Calculated properties

When the 119Sn Mössbauer spectrum of La4SnSe2S (Imma) is calculated with r2SCAN+rVV10, the Sn isomer shift δ (vs. CaSnO3 or SnO2) is 2.01 mm/s, the nuclear quadrupole splitting of Sn is 0.06 mm/s, the EFG tensor eigenvalue Vzz for Sn is -0.77 ×10²¹ V/m² and the electric field gradient asymmetry η at the tin nucleus is 0.05.

When the 119Sn Mössbauer spectrum of Ca2Zn3Sn (Fmmm) is calculated with r2SCAN, the Sn isomer shift δ (vs. CaSnO3 or SnO2) is 1.87 mm/s, the nuclear quadrupole splitting of Sn is -0.52 mm/s, the EFG tensor eigenvalue Vzz for Sn is 6.21 ×10²¹ V/m² and the electric field gradient asymmetry η at the tin nucleus is 0.07.

When tin-119 Mössbauer spectra of SnPd7P2 (I4/mmm) is calculated with r2SCAN, the Sn isomer shift δ (vs. CaSnO3 or SnO2) is 1.59 mm/s, the nuclear quadrupole splitting of Sn is -0.03 mm/s, the EFG tensor eigenvalue Vzz for Sn is 0.41 ×10²¹ V/m² and the electric field gradient asymmetry η at the tin nucleus is 0.00.

We ran r2SCAN on the 119Sn Mössbauer spectrum of RhSnSb (P21/c) and found that its Sn isomer shift δ (vs. CaSnO3 or SnO2) is 2.16 mm/s, its nuclear quadrupole splitting of Sn is 1.79 mm/s, its EFG tensor eigenvalue Vzz for Sn is -21.4 ×10²¹ V/m² and its electric field gradient asymmetry η at the tin nucleus is 0.25.

We ran r2SCAN on tin-119 Mössbauer spectra of SnTiF6 (C2/m) and found that its Sn isomer shift δ (vs. CaSnO3 or SnO2) is 4.64 mm/s, its nuclear quadrupole splitting of Sn is -0.08 mm/s, its EFG tensor eigenvalue Vzz for Sn is 0.95 ×10²¹ V/m² and its electric field gradient asymmetry η at the tin nucleus is 0.36.

When tin-119 Mössbauer spectra of SnSr4Se5 (I4) is calculated with r2SCAN+rVV10, the Sn isomer shift δ (vs. CaSnO3 or SnO2) is 3.79 mm/s, the nuclear quadrupole splitting of Sn is 0.97 mm/s, the EFG tensor eigenvalue Vzz for Sn is -11.7 ×10²¹ V/m² and the electric field gradient asymmetry η at the tin nucleus is 0.00.

We ran r2SCAN+rVV10 on tin-119 Mössbauer spectra of SnAg2Rb2Te4 (Fmm2) and found that its Sn isomer shift δ (vs. CaSnO3 or SnO2) is 1.88 mm/s, its nuclear quadrupole splitting of Sn is 0.08 mm/s, its EFG tensor eigenvalue Vzz for Sn is -0.89 ×10²¹ V/m² and its electric field gradient asymmetry η at the tin nucleus is 0.59.

When tin-119 Mössbauer spectra of Bi2SnTi8 (C2/m) is calculated with r2SCAN, the Sn isomer shift δ (vs. CaSnO3 or SnO2) is 1.50 mm/s, the nuclear quadrupole splitting of Sn is 0.37 mm/s, the EFG tensor eigenvalue Vzz for Sn is -3.93 ×10²¹ V/m² and the electric field gradient asymmetry η at the tin nucleus is 0.95.

When tin-119 Mössbauer spectra of Sn2Ni9Ca (P4/mbm) is calculated with r2SCAN, the Sn isomer shift δ (vs. CaSnO3 or SnO2) is 1.54 mm/s, the nuclear quadrupole splitting of Sn is 0.31 mm/s, the EFG tensor eigenvalue Vzz for Sn is -3.29 ×10²¹ V/m² and the electric field gradient asymmetry η at the tin nucleus is 0.93.

We ran r2SCAN+rVV10 on the 119Sn Mössbauer spectrum of CsSnPS4 (Pnma) and found that its Sn isomer shift δ (vs. CaSnO3 or SnO2) is 3.84 mm/s, its nuclear quadrupole splitting of Sn is -0.87 mm/s, its EFG tensor eigenvalue Vzz for Sn is 10.1 ×10²¹ V/m² and its electric field gradient asymmetry η at the tin nucleus is 0.51.

We ran r2SCAN on tin-119 Mössbauer spectra of SnNb6Te (Pm-3) and found that its Sn isomer shift δ (vs. CaSnO3 or SnO2) is 1.37 mm/s and its nuclear quadrupole splitting of Sn is 0.00 mm/s.

When tin-119 Mössbauer spectra of SnDyGe (Cmcm) is calculated with r2SCAN, the Sn isomer shift δ (vs. CaSnO3 or SnO2) is 2.08 mm/s, the nuclear quadrupole splitting of Sn is 1.47 mm/s, the EFG tensor eigenvalue Vzz for Sn is -17.7 ×10²¹ V/m² and the electric field gradient asymmetry η at the tin nucleus is 0.14.

We ran r2SCAN on the 119Sn Mössbauer spectrum of inverse spinel Mg2SnO4 (Imma) and found that its Sn isomer shift δ (vs. CaSnO3 or SnO2) is 0.21 mm/s, its nuclear quadrupole splitting of Sn is 0.97 mm/s, its EFG tensor eigenvalue Vzz for Sn is -11.3 ×10²¹ V/m² and its electric field gradient asymmetry η at the tin nucleus is 0.49.

We ran r2SCAN on the 119Sn Mössbauer spectrum of CaMg5Sn2 (Immm) and found that its Sn isomer shift δ (vs. CaSnO3 or SnO2) is 1.88 mm/s, its nuclear quadrupole splitting of Sn is 0.42 mm/s, its EFG tensor eigenvalue Vzz for Sn is -4.75 ×10²¹ V/m² and its electric field gradient asymmetry η at the tin nucleus is 0.69.

We ran r2SCAN on tin-119 Mössbauer spectra of Sn2In3AgCa3 (P-62m) and found that its Sn isomer shift δ (vs. CaSnO3 or SnO2) is 2.00 mm/s, its nuclear quadrupole splitting of Sn is 1.75 mm/s, its EFG tensor eigenvalue Vzz for Sn is -21.2 ×10²¹ V/m² and its electric field gradient asymmetry η at the tin nucleus is 0.00.

When tin-119 Mössbauer spectra of SnCo2Fe4Si (P-4m2) is calculated with r2SCAN, the Sn isomer shift δ (vs. CaSnO3 or SnO2) is 1.24 mm/s, the nuclear quadrupole splitting of Sn is 0.02 mm/s, the EFG tensor eigenvalue Vzz for Sn is -0.27 ×10²¹ V/m² and the electric field gradient asymmetry η at the tin nucleus is 0.00.

We ran r2SCAN on tin-119 Mössbauer spectra of SnNi6V (P4/mmm) and found that its Sn isomer shift δ (vs. CaSnO3 or SnO2) is 1.35 mm/s, its nuclear quadrupole splitting of Sn is -0.14 mm/s, its EFG tensor eigenvalue Vzz for Sn is 1.66 ×10²¹ V/m² and its electric field gradient asymmetry η at the tin nucleus is 0.00.

We ran r2SCAN on the 119Sn Mössbauer spectrum of LaAg2Sn (Fm-3m) and found that its Sn isomer shift δ (vs. CaSnO3 or SnO2) is 1.88 mm/s and its nuclear quadrupole splitting of Sn is 0.00 mm/s.

We ran r2SCAN on the 119Sn Mössbauer spectrum of Sc8FeSn2 (Immm) and found that its Sn isomer shift δ (vs. CaSnO3 or SnO2) is 1.56 mm/s, its nuclear quadrupole splitting of Sn is 0.32 mm/s, its EFG tensor eigenvalue Vzz for Sn is -3.75 ×10²¹ V/m² and its electric field gradient asymmetry η at the tin nucleus is 0.31.

When tin-119 Mössbauer spectra of SnGaRh2Ca (P4/nmm) is calculated with r2SCAN, the Sn isomer shift δ (vs. CaSnO3 or SnO2) is 1.65 mm/s, the nuclear quadrupole splitting of Sn is 0.53 mm/s, the EFG tensor eigenvalue Vzz for Sn is -6.44 ×10²¹ V/m² and the electric field gradient asymmetry η at the tin nucleus is 0.00.

We ran r2SCAN on tin-119 Mössbauer spectra of SnSb4O12 (I4/mmm) and found that its Sn isomer shift δ (vs. CaSnO3 or SnO2) is 0.14 mm/s, its nuclear quadrupole splitting of Sn is 0.09 mm/s, its EFG tensor eigenvalue Vzz for Sn is -1.03 ×10²¹ V/m² and its electric field gradient asymmetry η at the tin nucleus is 0.00.

When tin-119 Mössbauer spectra of SnBa3Br2 (Immm) is calculated with r2SCAN+rVV10, the Sn isomer shift δ (vs. CaSnO3 or SnO2) is 1.99 mm/s, the nuclear quadrupole splitting of Sn is 0.37 mm/s, the EFG tensor eigenvalue Vzz for Sn is -4.17 ×10²¹ V/m² and the electric field gradient asymmetry η at the tin nucleus is 0.61.

We ran r2SCAN on tin-119 Mössbauer spectra of SnGa2Ag6 (C2/c) and found that its Sn isomer shift δ (vs. CaSnO3 or SnO2) is 2.31 mm/s, its nuclear quadrupole splitting of Sn is 0.88 mm/s, its EFG tensor eigenvalue Vzz for Sn is -9.48 ×10²¹ V/m² and its electric field gradient asymmetry η at the tin nucleus is 0.87.

We ran r2SCAN on the 119Sn Mössbauer spectrum of CaLaMgSn (F-43m) and found that its Sn isomer shift δ (vs. CaSnO3 or SnO2) is 1.97 mm/s and its nuclear quadrupole splitting of Sn is 0.00 mm/s.

When tin-119 Mössbauer spectra of Sn2Au3Ge (Cmc2_1) is calculated with r2SCAN, the Sn isomer shift δ (vs. CaSnO3 or SnO2) is 2.39 mm/s, the nuclear quadrupole splitting of Sn is 0.64 mm/s, the EFG tensor eigenvalue Vzz for Sn is 6.68 ×10²¹ V/m² and the electric field gradient asymmetry η at the tin nucleus is 0.98.

When tin-119 Mössbauer spectra of SnBaS3 (C2/c) is calculated with r2SCAN+rVV10, the Sn isomer shift δ (vs. CaSnO3 or SnO2) is 1.13 mm/s, the nuclear quadrupole splitting of Sn is 0.99 mm/s, the EFG tensor eigenvalue Vzz for Sn is 10.3 ×10²¹ V/m² and the electric field gradient asymmetry η at the tin nucleus is 0.99.

We ran r2SCAN on the 119Sn Mössbauer spectrum of LaRh3Sn2 (P6/mmm) and found that its Sn isomer shift δ (vs. CaSnO3 or SnO2) is 1.60 mm/s, its nuclear quadrupole splitting of Sn is 1.23 mm/s, its EFG tensor eigenvalue Vzz for Sn is -14.9 ×10²¹ V/m² and its electric field gradient asymmetry η at the tin nucleus is 0.00.

When the 119Sn Mössbauer spectrum of RbZnSnCl5 (C2/c) is calculated with r2SCAN+rVV10, the Sn isomer shift δ (vs. CaSnO3 or SnO2) is 4.37 mm/s, the nuclear quadrupole splitting of Sn is 0.85 mm/s, the EFG tensor eigenvalue Vzz for Sn is -10.2 ×10²¹ V/m² and the electric field gradient asymmetry η at the tin nucleus is 0.16.

We ran r2SCAN on tin-119 Mössbauer spectra of SnNaKF6 (Pna2_1) and found that its Sn isomer shift δ (vs. CaSnO3 or SnO2) is -0.28 mm/s, its nuclear quadrupole splitting of Sn is 0.13 mm/s, its EFG tensor eigenvalue Vzz for Sn is -1.61 ×10²¹ V/m² and its electric field gradient asymmetry η at the tin nucleus is 0.19.

We ran r2SCAN+rVV10 on tin-119 Mössbauer spectra of C8H4O4Sn (C2) and found that its Sn isomer shift δ (vs. CaSnO3 or SnO2) is 3.44 mm/s, its nuclear quadrupole splitting of Sn is 1.77 mm/s, its EFG tensor eigenvalue Vzz for Sn is -20.8 ×10²¹ V/m² and its electric field gradient asymmetry η at the tin nucleus is 0.39.

When the 119Sn Mössbauer spectrum of Rb3PaSn2Te6 (C2/m) is calculated with r2SCAN+rVV10, the Sn isomer shift δ (vs. CaSnO3 or SnO2) is 3.66 mm/s, the nuclear quadrupole splitting of Sn is 0.14 mm/s, the EFG tensor eigenvalue Vzz for Sn is -1.69 ×10²¹ V/m² and the electric field gradient asymmetry η at the tin nucleus is 0.13.

When tin-119 Mössbauer spectra of SnGaAuZr (Pmmm) is calculated with r2SCAN, the Sn isomer shift δ (vs. CaSnO3 or SnO2) is 1.92 mm/s, the nuclear quadrupole splitting of Sn is -1.52 mm/s, the EFG tensor eigenvalue Vzz for Sn is 18.3 ×10²¹ V/m² and the electric field gradient asymmetry η at the tin nucleus is 0.08.